According to RPBE, a substitutional cobalt impurity at the Σ5 (310)[001] symmetric tilt grain boundary in face-centered cubic copper (one cobalt atom for every 0.20 nm² of grain boundary, elongated normal to it at 0 K with transverse dimensions constrained, 40-site bicrystal of least width 3.6 Å, boundaries separated by 12 Å, strain based on the clean bicrystal's length, positive values tensile) (remark: not fully relaxed; a rearranged structure's, as it has already given way in part) has a σ$_{n}$ at ε = 16.5% of 9.0 GPa and a σ$_{n}$ at ε = 18% of 9.1 GPa.